Simulation summary

Within harmonic transition-state theory on RPBE//rev-vdW-DF2, dissociation of adsorbed CH₂OH into CHOH* and H* on Si-terminated t-MoSi₂(112) (tetragonal) (remark: the barrier may be too low, as DFT didn't follow the whole path) is found to have a base-10 logarithm of the forward reaction rate constant in s⁻¹ at 200 °C of -3.4, a base-10 logarithm of the forward reaction rate constant in s⁻¹ at 300 °C of -0.6 and a base-10 logarithm of the forward reaction rate constant in s⁻¹ at 400 °C of 1.4. Within ωB97M-V//r2SCAN+rVV10, the reaction Ru(EtCp)* + H2 → RuH(EtCp)* + H* (with that H on an atom that held the fragment) on OH-terminated a-Ta₂O₅ (4.7 groups/nm²) following O–H* + Ru(C5H4C2H5)2(g) → O–Ru(C5H4C2H5)* + C5H5C2H5(g) (1.27 nm² periodic slab model) (remark: not checked against measurements; one patch of a glass that a learned potential made; the adsorbed molecule has a nearly broken bond; the slab has a lower form) is found to have an Ea from the adsorbed state of 1.42 eV. An F atom (bonded to W; one of 3 alike) of intact adsorbed WF6 on clean Rh(111) (areal coverage of 1.01 per square nanometer) was studied in PBEsol ΔSCF on r2SCAN+rVV10 geometries (remark: its lab check passed, but had no case like this), where its F 1s BE (vs. EF, one-point calibration to experiment) equals 683.69 eV. Within HISS, Pt replacing Si (Pt(Si)) in beta-silicon nitride (total magnetic moment 1 μB for q = -3 and 0 μB for q = -4) (remark: an unsure charge correction; such values missed their lab check) is found to have a structural relaxation energy of the q = -3 state from the atomic positions of the q = -4 state of 1.32 eV, an electron–phonon coupling strength (Huang–Rhys factor) in charge state -3, from the geometry of charge state -4 of 48, an effective vibrational energy ħΩ of the charge -3 state along the -3/-4 configuration coordinate of 24 meV, a structural relaxation energy of the q = -4 state from the atomic positions of the q = -3 state of 1.16 eV, an electron–phonon coupling strength (Huang–Rhys factor) in charge state -4, from the geometry of charge state -3 of 46 and an effective vibrational energy ħΩ of the charge -4 state along the -3/-4 configuration coordinate of 22 meV. Within B2GP-PLYP-D3(BJ)//ωB97X-D3(BJ), the gas-phase dissociative ionization e⁻ + ZnMe(nBu) → Zn(nBu) + CH3⁺ + 2 e⁻ (remark: not checked against measurements) is found to have an Eth (thermochemical, 0 K) of 12.81 eV. the gas-phase reaction ZrCl3I → ZrCl2I + Cl was studied in r2SCAN-D4//PBE0-D3(BJ) (remark: not checked against measurements), where its bond dissociation enthalpy at 298 K equals 480.2 kJ/mol. Within RPBE//rev-vdW-DF2, the reaction Pt(CH2CHCH2)* → Pt* + CH2CHCH2* on Si-terminated PtSi(011) (axes b < a < c) (remark: this method puts whole depositions too far uphill) is found to have a reaction energy at infinite separation of the adsorbed species of 0.40 eV. Within transition-state theory on r2SCAN+rVV10, one Ne atom in Si₂₈B₂₄N₅₄C₈H₁₀ model of amorphous SiBCN with 8 at.% hydrogen (in the ring of 8 Si, 3 B and 11 N atoms forming one cell's bottleneck, centered 1.97 Å from the closest atom of the undeformed glass, with a closest contact of 2.06 Å between Ne and H) (remark: not checked against measurements; the glass is a bond-switching model; uncertain by an order of magnitude or more; a real film may be far more permeable) is found to have a base-10 logarithm of the gas permeability of that cell in mol/(m·s·Pa) at 25 °C in the dilute limit of -20.3, a base-10 logarithm of the gas permeability of that cell in mol/(m·s·Pa) at 200 °C in the dilute limit of -17.9 and a base-10 logarithm of the gas permeability of that cell in mol/(m·s·Pa) at 400 °C in the dilute limit of -16.6. Within RPBE//rev-vdW-DF2, WOI adsorbed on Si-terminated tetragonal WSi2(112) (remark: the same calculation in rev-vdW-DF2 missed its lab check on binding energies) is found to have a G_ads (harmonic), 10 Pa, 200 °C of -3.53 eV, a G_ads (harmonic), 10 Pa, 300 °C of -3.22 eV and a G_ads (harmonic), 10 Pa, 400 °C of -2.92 eV. Within PW6B95-D3(BJ)//ωB97X-D3(BJ), the gas-phase protolysis Ir(acac)(CO)2 + HCl → IrCl(CO)2 + Hacac (Hacac: acetylacetone (enol), acac: acetylacetonate) (remark: the same calculation in ωB97M-V missed its lab check on transition metals' reaction enthalpies) is found to have a ΔrH(298 K) of 81.1 kJ/mol. Within ωB97M-V/SMD//B3LYP-D4, the aqueous-phase reaction of F⁻ with SiH₂(GeH₃)-H (SiGe cluster model) that breaks the Si-H bond (1 M etchant, 3 more waters treated explicitly, associative channel) (remark: this method missed its lab check; the change with temperature is unreliable) is found to have a Gibbs free energy of activation ΔG‡ at 80 °C for the greatest climb from the reactants or any previously reached minimum of 125.8 kJ/mol and a common logarithm of the transition-state theory (TST) rate per bond per second in 1 molar etchant at 80 °C of -5.7. The reaction GeH4(g) + Cl* → H* + GeH3Cl(g) (exchange with a surface group; the two bonds swap partners) at a surface Sn atom next to Ge on Cl-passivated Ge(001)-(2×1) (2.56 nm² simulation cell) was studied in r2SCAN+rVV10 (remark: not checked against measurements), where its adsorption energy prior to reaction, negative for binding equals -0.18 eV, its energy of reaction between isolated reactants and isolated products equals 0.20 eV, its reaction energy from separated reactants to adsorbed products, before desorption equals 0.00 eV and its desorption energy of the gaseous product equals 0.20 eV. Within HSE06 on r2SCAN geometries, an O atom (bonded to 3 In and 1 Zn; 2.96 Å from the defect) at an O vacancy holding two H (charge 0; as two H on metals; the missing O was bonded to 2 In, 1 Ga and 1 Zn; nearest metals Ga at 2.0 Å, In at 2.4 Å, Zn at 2.4 Å, In at 2.5 Å and In at 3.2 Å) in amorphous In-Ga-Zn-O (In:Ga:Zn = 4:1:1) (remark: such values missed their lab check; a learned potential made the glass) is found to have a ¹⁷O NMR quadrupolar coupling parameter C_Q of 1.90 MHz. aqueous [Fe(NH3)6]²⁺ (octahedral, quintet) was studied in B3LYP-D4/C-PCM with 12 explicit outer waters, where its average Fe–N(NH₃) bond distance equals 2.241 Å, its number of hydrogen bonds donated to outer-sphere water molecules equals 4 and its no. of H-bonds accepted from outer H₂O equals 0.00. Within r2SCAN meta-GGA, interstitial H atom in the vicinity of the a-Al₂O₃/a-InGaZnO₄ interface (depth of 0.4 Å in amorphous InGaZnO₄ from interface 2, 1 O neighbor(s) in charge state +1, 1 In neighbor(s) in charge state -1) (remark: one site in one model; one charge is only metastable; its depth differs with its charge; the same calculation in HSE06 missed its lab check) is found to have a (+1/-1) charge transition level above the VBM of amorphous InGaZnO₄ of 2.59 eV. Within GGA-PBEsol, a single Cu adatom on Cu(111) with 1/4 ML of adsorbed N (remark: not checked against measurements; the added element's arrangement is assumed) is found to have an adatom migration barrier for hopping in the most favourable direction of 0.915 eV. Within PBE0-D3(BJ) on r2SCAN+rVV10 geometries, one triplet O2 molecule in organosilicate glass (SiCOH) with one methyl group to each Si (modelled as Si22C22O33H66) (at one cell's lowest site, centred 2.47 Å from the nearest atom of the undisturbed glass, closest contact O to H 2.75 Å) (remark: not checked against measurements; the glass is a bond-switching model; the search can miss sites where the gas takes an electron or reacts) is found to have an E_sol (vs. free gas, < 0 if bound) of -0.15 eV. Within CCSD(T)//ωB97X-D3(BJ), the gas-phase dissociation WO(OMe)2 → WO(OMe) + OCH3 (remark: not checked against measurements) is found to have a bond cleavage energy at 0 K of 4.98 eV. Within rev-vdW-DF2, Ti(N(CH3)2)2Cl2 adsorbed on N/Ti-terminated TiN(100) (remark: this method missed its lab check) is found to have a chemisorption or physisorption energy (negative if bound) of -3.38 eV and a formation energy with Ti(s), CH₄(g), NH₃(g), HCl(g) and H₂(g) as reference species of -3.34 eV. Within HSE06 hybrid DFT, L12 VRh₃ (at the r2SCAN equilibrium geometry) is found to have an average carrier speed at the Fermi level of 7.19 ×10⁵ m/s. chd adsorbed on Mo(110) precovered with 10.7 H per nm² (1.12 nm² cell, chd: 1,3-cyclohexadiene) was studied in RPBE//rev-vdW-DF2 (remark: the same calculation in rev-vdW-DF2 missed its lab check on clean surfaces), where its chemisorption or physisorption energy (negative if bound) equals -0.56 eV and its ΔE_ads relative to the clean surface (positive = weaker adsorption) equals 0.44 eV. Within HSE06 (relaxed in HSE06), the O-site N dopant in amorphous InGaZnO (In/Ga/Zn = 2/3/1) (on a host O site, original nearest neighbours Ga (1.94 Å), Ga (2.06 Å), In (2.23 Å) and In (2.37 Å)) (remark: a learned potential made the glass; not checked against measurements, and a related check on crystals missed; one site in one model) is found to have a reaction energy for filling the oxygen vacancy with ½N₂ (charge state 0 → -1, Fermi level at the CBM, negative if favorable) of -0.51 eV and a reaction energy for filling the oxygen vacancy with ½N₂ (charge state +2 → -1, Fermi level at the CBM, negative if favorable) of -0.55 eV. Ti(OiPr)4 adsorbed on bare monoclinic HfO2(-111) (non-dissociative adsorption, θ = 0.57 nm⁻²) was studied in r2SCAN+rVV10, where its adsorbate net charge from Bader analysis equals -0.03 e and its vacuum-level change caused by the adsorbate equals -1.33 eV. the gas-phase reaction e + SiH₃(NSi₂H₆) → NSi₂H₆⁺ + SiH₃⁻ + e (ion-pair formation, rearranged cation) was studied in B2GP-PLYP-D3(BJ)//ωB97X-D3(BJ) (remark: not checked against measurements), where its Eth (thermochemical, 0 K) equals 9.15 eV. An interstitial K atom (Kᵢ) in 2H-molybdenum(IV) sulfide was studied in DD-RSH-CAM, where its nearest-neighbor K-S distance (charge state +1) equals 2.66 Å. Within HISS, a Si vacancy near the interface of SiO2 on 4H-SiC(11-20) (4-fold C-coordinated site in 4H-SiC, 6.8 Å away from interface 2) (remark: one site in one model; the defect moves or rebonds away from this site; the same calculation in HSE06 missed its lab check) is found to have a Fermi level above the 4H-SiC VBM at which charge states +2 and +1 have equal formation energy of 1.49 eV, a Fermi level above the 4H-SiC VBM at which charge states +1 and 0 have equal formation energy of 2.34 eV and a Fermi level above the 4H-SiC VBM at which charge states 0 and -1 have equal formation energy of 2.02 eV. An O atom (bonded to 1 In, 1 Ga and 2 Zn at 1.84 to 2.29 Å) in a-InGaZnO₄ (quenched structure 7, no defects) was studied in r2SCAN meta-GGA (remark: such values missed their lab check; a learned potential made the glass), where its ¹⁷O NMR quadrupolar coupling parameter C_Q equals -2.61 MHz and its η (EFG) equals 0.73. Within spin-polarized r2SCAN+rVV10 on geometries relaxed without spin, a SrRuO₃/t-PbTiO₃ (P4mm)/SrRuO₃ (001) junction with RuO₂-terminated electrodes at zero bias (short circuit) (17 cation planes thick, ending in PbO, cubic perovskite SrRuO3 strained to fit the film, abrupt single-domain model, with Sr in place of all the outermost cations at its top interface, polarized toward the top interface) (remark: the same calculation in HSE06 missed its lab check; carriers spilled into the film in r2SCAN+rVV10, so barriers and fields reflect a pinned band edge, not the interface) is found to have an electron Schottky barrier height with polarization pointing away from the interface of 1.12 eV, an n-type SBH (polarization into the interface) of -0.29 eV, a Schottky barrier for holes ΦBp (P away from the contact) of 0.83 eV and a Φp (P pointing toward the interface) of 2.23 eV. Within HSE06 hybrid DFT, a P atom (bonded to 4 Ga at 2.36 to 2.37 Å; 6.8 Å into the GaP from the interface) in a stack of fully strained GaP epilayer on (001)-oriented silicon (remark: one small model of the interface) is found to have a P IAO charge (ground state) of -0.14 e. Within HSE06 on r2SCAN+rVV10 geometries, polar orthorhombic (Pca21) Hf₀.₅Zr₀.₅O₂ with Ce on 6.25% of the cation sites (+2% biaxially strained (111) film, disorder represented by a single Hf₁₅Zr₁₅Ce₂O₆₄ SQS, concerted polarization flip, polar and spacer layers exchanging roles) (remark: not checked against measurements; may be too low, as this method's own top may lie elsewhere; another path to the same state is lower) is found to have a polarisation switching barrier of 24.5 meV per formula unit. oxygen vacancy near the a-SiO₂/a-InGaZnO₄ interface (model 2) (5.4 Å into the amorphous SiO2 from interface 1, total charge 0, reaction: Si-Si + H2 → Si-H + H-Si) was studied in r2SCAN+rVV10 (remark: one path at one site in one model; may include a change elsewhere in the stack; not checked against measurements), where its initial-state energy relative to the isolated neutral site and gas-phase H₂ equals 0.19 eV, its energy of the transition state with respect to the neutral site plus free H₂ equals 2.31 eV and its EFS − E(site⁰) − E(H₂, gas) equals -0.24 eV. (Y, Ta) co-doped monoclinic Hf₀.₅Zr₀.₅O₂ (P21/c) with 6.25% Y and 6.25% Ta on the cation sites (εxx = εyy = -2% referred to the polar phase's (001) plane, this phase's own lowest-energy orientation, one SQS realization, Hf₁₄Zr₁₄Y₂Ta₂O₆₄) was studied in HSE06 on r2SCAN+rVV10 geometries (remark: not checked against measurements), where its calculated band-gap energy (counting any defect levels) equals 5.23 eV.